Calculated properties

hcp Sn
functional: PET-MAD-S 1.6 (machine-learned potential)
ΔE with respect to the β-tin structure: 111.7 meV/atom